DFT results

Ti substituting for Ni at the coincidence interface of Si-terminated NiSi2(111) with O-terminated α-quartz SiO2(0001), one solute per 0.88 nm² of interface, lattice-matched at 7:4 surface cells with a 19.1° twist, mismatch strain of 2.4% and 2.4% taken up by SiO2 | r2SCAN meta-GGA (remark: not checked against measurements; an idealized interface, with no sites tried inside the SiO2; the partner has distorted; the two sides sheared, so it depends on the coverage) | segregation energy from its most stable form, off the lattice sites beside an empty Ni site, in bulk NiSi2 (negative if bound) (most stable site): -1.95 eV